{"compound": "wurtzite GaN", "system": "N–B defect pair (N(i)–B(Ga)), charge +2, spin 1/2, about Cs symmetry, nucleus: Ga with 4 N at 1.91 to 1.94 Å, 4.05 Å from the atom with the most spin", "method": "r²SCAN on HSE06 geometries", "remark": "the isotropic part lacks core polarization; in a test radical the isotropic part was over 25% off the all-electron value", "A_iso(⁶⁹Ga) [MHz]": 20.2, "b(⁶⁹Ga) (axial hf term, A∥ = a + 2b) [MHz]": 2.26}